We ran EV93 on Ga_Hg (site 1 of 2) in Hg3ZrSe2Cl6 (space group P2_1/c, No. 14) (Ga doping level: 16.7%) and found that its total magnetic moment per cell is 1.016 μ_B and its max. atomic spin moment m_s is 0.296 μ_B. When AgZn2 (space group P6_3/mmc, No. 194) is calculated with r2SCAN, the V/N is 15.0 Å3/atom. When a neutral B interstitial in Sc2Rh5P2 (space group P4/mmm) (36-atom cell) is calculated with r2SCAN+SOC, the mean density of states in a window of roughly ±0.4 eV centred on E_F is 0.458 states/eV per atom. When the (11-20) surface of Ba2NiCu (space group R3m, No. 160) (t_film = 8.6 Å) is calculated with LDA (remark: doubtful: it includes the strain energy of another functional's geometry), the specific surface energy is 0.87 J/m2. When the (001) surface of Ca3CrN3 (space group Cmcm, No. 63) (t_film = 12.5 Å) is calculated with r2SCAN, the max. atomic spin moment m_s is 0.774 μ_B. We ran HISS on Mo3Ni (space group Pm-3n, No. 223) and found that its mean density of states in a window of roughly ±0.4 eV centred on E_F is 0.742 states/eV per atom. When Ba3Cu6SiGe2 (space group C2/m) is calculated with SevenNet-l3i5 (machine-learned potential), the formation enthalpy is -0.29 eV per atom. When a (001) thin film of HfAg (ca. 13 Å thick, outermost hafnium exchanged for zirconium) is calculated with PBEsol+SOC, the mean density of states in a window of roughly ±0.2 eV centred on E_F is 0.999 states/eV per atom. We ran HSE06 on Vac_W^{0} (site 1 of 3) in TaNbW6 (space group P4/mmm, No. 123) (32-site supercell, all Δμ = 0 relative to the elemental phases) (remark: doubtful: it includes the strain energy of another functional's geometry) and found that its formation enthalpy is 6.29 eV. We ran HISS+SOC on BaBi2O4 (space group C2/m) and found that its calculated energy gap is 4.06 eV. We ran HSE06 on Va_Ti^{0} in ZrTi2V3C6 (space group P-1, No. 2) (24-site supercell, all Δμ = 0 relative to the elemental phases) (remark: doubtful: it includes the strain energy of another functional's geometry) and found that its formation enthalpy is 7.17 eV. We ran r2SCAN on the (10-11) surface of Ru2Pt3 (space group R-3m, No. 166) (t_film = 4.7 Å) and found that its mean distance to the closest neighbouring atom is 2.576 Å, its distance between the top and bottom atomic planes of the slab is 3.195 Å and its shortest interatomic distance is 2.529 Å. When Vac_Co^{0} (next to 5 Ge and 8 Ni) in Co2Ni6SiGe3 (space group Pm, No. 6) (24-site supercell, all Δμ = 0 relative to the elemental phases) is calculated with HSE06 (remark: doubtful: it includes the strain energy of another functional's geometry), the formation enthalpy is -0.23 eV. We ran HSE06 on the (010) surface of IrCo4Al5 (space group Cmmm) (10.1 Å film) and found that its calculated energy gap is 0.00 eV. When the (001) surface of YZr4N4 (space group I4/m, No. 87) (t_film = 6.8 Å) is calculated with mBEEF, the mean density of states in a window of roughly ±0.2 eV centred on E_F is 0.331 states/eV per atom. We ran BEEF-vdW on Zr4PtGa (space group I422, No. 97) and found that its mean density of states in a window of roughly ±0.4 eV centred on E_F is 1.123 states/eV per atom. When Li3AgO4 (space group Pmmm) is calculated with HSE06, the calculated energy gap is 0.00 eV. When Fe4IrAl5 (space group P4/mmm) is calculated with HISS (remark: doubtful: the run may have ended in a false, metastable or unconverged electronic or spin state), the mean density of states in a window of roughly ±0.2 eV centred on E_F is 0.217 states/eV per atom, the near-E_F spin polarization is -5.99 % and the max. atomic spin moment m_s is 2.571 μ_B. We ran r2SCAN on BaCa (space group P4/nmm, No. 129) and found that its formation enthalpy is 0.03 eV per atom. When Pb_Ga in Y3Pd4Ga4 (space group C2/m, No. 12) (1-in-12 replacement) is calculated with HSE06 (remark: doubtful: it includes the strain energy of another functional's geometry), the substitution energy is 0.95 eV. When W3PN2 (space group R32, No. 155) is calculated with PET-MAD-S 1.6 (machine-learned potential), the formation enthalpy is 0.00 eV per atom. We ran PBEsol on the (001) surface of YMoO3 (space group Pnma) (10.4 Å film) (remark: not the ground state; doubtful) and found that its specific surface energy is 1.40 J/m2. We ran r2SCAN on Ag_Ni in SrNiAl2 (space group R3m, No. 160) (Ag doping level: 7.69%) and found that its mean density of states in a window of roughly ±0.4 eV centred on E_F is 0.536 states/eV per atom. We ran PBEsol on GdPd2Si3 (space group P6/mmm, No. 191) and found that its magnetic moment per atom is 1.14 μB per atom.